Calculations on ZrZn (space group Pm-3m) with DFT-r2SCAN yield a r2SCAN resistivity of a square wire of width 8 nm at 300 K of 93.5 μΩ-cm.